Calculated properties

Calculations on scandium-doped wurtzite AlN, 16.7% of cation sites, column-ordered along the c direction (Al40Sc8N48 periodic cell, no epitaxial constraint, relaxed lattice, free of domain walls) with HSE yield an e33 of 2.03 C m⁻², an e31 of -0.69 C m⁻², an e15 of -0.29 C m⁻² and a clamped-film piezoelectric coefficient e31,f of -1.53 C m⁻². Calculations on P in place of one Ni atom 1.7 Å below the ferromagnetic Ni(100) surface with BEEF-vdW on rescaled rev-vdW-DF2 geometries (remark: the same calculation in rev-vdW-DF2 missed its lab check on pure metals) yield a reaction energy for substituting P for Ni, consuming PH3(g) and releasing 3/2 H2(g) and ferromagnetic Ni(s) of -1.05 eV and a seg. energy (ref. like site at depth 5.2 Å, negative favors this site) of 0.00 eV. Calculations on the aqueous reaction Si(OCH3)3(CH=CH2) + H2O → Si(OH)(OCH3)2(CH=CH2) + CH3OH (pure water as a continuum only, non-dissociated solutes at 1 mol/L) with PBE0-D3(BJ)/SMD//B3LYP-D4 (remark: checked against only a few measurements) yield a ΔG at 25 °C of -9.4 kJ/mol. Calculations on the hydrogen-hydrogen pair (H_i–H_i) in tetragonal stannous oxide (charge +2, atom: O with 1 H at 0.99 Å, 3 Sn at 2.21 to 2.72 Å and 1 O at 2.72 Å, 1.0 Å from the defect) with r²SCAN ΔSCF (remark: such values missed their lab check) yield an O 1s core-level shift (CLS) referenced to the ideal bulk crystal of 1.88 eV, an initial-state contribution to the O 1s core-level shift relative to the perfect crystal of 1.26 eV and a core-hole screening component of the oxygen 1s XPS chemical shift vs. the defect-free crystal of 0.62 eV. With r²SCAN+rVV10, we obtain for the etch step (*CH2)(*O)2SiF + HCl(g) → (*CH2)(*O)SiClF + *OH (HCl breaking the Si-O back bond; CH2 in place of one of the site's O neighbours) on (101) surface of α-cristobalite SiO2 with a single-silanol density of 4.9 nm⁻² (cell area 1.63 nm²) (remark: so low a frequency is only rough) a lower limit for the imaginary reaction-coordinate frequency of the activated complex of 122 1/cm. With r²SCAN+rVV10, we obtain for o-Hf0.5Zr0.5O2 (Pca2₁, polar) with 3.12% of O sites vacant and uncompensated (fully relaxed, one Hf16Zr16O62 SQS, uniform switching through the tetragonal P4_2/nmc structure) (remark: not checked against measurements) an energy barrier for polarization reversal of 64.3 meV per formula unit, an end-point energy difference of the switching path (final minus initial) at fixed dopant arrangement of 0.8 meV per formula unit and a Psp (half the switching charge along c) of 55.9 μC cm⁻². With dielectric-dependent range-separated hybrid r²SCAN, we obtain for a vacancy of Se beside a vacancy of Se across the layer in free-standing monolayer 2H-MoSe2 (remark: such values missed their lab check) an acceptor ionization energy (0/-) of 1.74 eV, a (0/-) defect level below the bottom of the conduction band of 0.70 eV and an ε(0/-1) vs. vacuum of -4.25 eV. Calculations on the nitrogen-nitrogen pair (N_O–N_O) in m-hafnium dioxide (charge -1, spin 1/2, on the O site with 4 Hf at a mean 2.20 Å and the O site with 4 Hf at a mean 2.20 Å, about Ci symmetry, nucleus: O with 3 Hf at 2.03 to 2.11 Å, 2.94 Å from the atom with the most spin, mean of 2 alike) with r²SCAN on HSE06 geometries (remark: this charge is never the stable one) yield a CQ(¹⁷O) of -0.61 MHz and a local spin population from Voronoi analysis of 0.006 electrons.